compound; space group; case; theory; result
NbRhCu4; F-43m; Mo substituting for Nb, 1 in 4; PBEsol; DOS within ~0.4 eV of EF 0.482 states/eV per atom
Ru2CoAl2; I4/mmm; (001) slab, 14.0 Å slab; HSE06; E_vac − EF 3.28 eV
Y5PtS4; I4/mmm; neutral missing Y atom (VY) (next to 1 Pt and 5 S), 30-atom simulation cell; PBEsol; "mean outward relaxation of the nearest neighbours around the defect 0.033 angstrom; max. displacement of host atoms 0.114 angstrom"
Ba2Y2Bi2S; I4/mmm; (100) slab, 5.2 Å slab; r2SCAN; surface energy per unit area 0.59 J/m^2